DFT results

InTe2 [Cmcm], (130) surface by r2SCAN (remark: on (130), O next to In, H to Te) => r2SCAN activation energy for dissociation of adsorbed H2O 1.38 eV, kinetic barrier to dissociative adsorption of H2O gas with the r2SCAN meta-GGA 0.90 eV, r2SCAN energy of H2O fragments coadsorbed on neighboring sites 0.82 eV, r2SCAN transition-state energy for H2O dissociation 0.903 eV
orthorhombic YRuB2 [Pnma], (101) face by r2SCAN (remark: on (101), O next to Y, H to Ru) => r2SCAN activation energy for dissociation of adsorbed H2O 0.13 eV, r2SCAN transition-state energy for H2O dissociation -0.812 eV
tetragonal Co2ZnSi [P4/mmm], (102) face by r2SCAN (remark: on (102), next to Co) => r2SCAN activation energy for dissociation of adsorbed H2O 0.91 eV, kinetic barrier to dissociative adsorption of H2O gas with the r2SCAN meta-GGA 0.55 eV, r2SCAN transition-state energy for H2O dissociation 0.552 eV
Ta4C3N [Pm-3m], (100) surface by r2SCAN (remark: on the Ta2CN side of (100), O next to Ta, H to C and Ta) => r2SCAN activation energy for dissociation of adsorbed H2O 0.50 eV, r2SCAN transition-state energy for H2O dissociation -0.259 eV